Calculated properties

With DFT-PBEsol, we obtain for GaAl₂P₃ (space group C222) ((010)-plane biaxial strain: -2%) a computed bandgap energy of 1.3 eV. Calculations on KFeTe2 (space group C2/c) with DFT-HSE06 yield a computed bandgap energy of 1.2 eV. Calculations on Hf₂ZrSiO₈ (space group Cm) with GLLB-SC yield a computed bandgap energy of 6.5 eV. With PBEsol+D3, we obtain for In₈N₇As (space group Cm) a computed bandgap energy of 0.0 eV.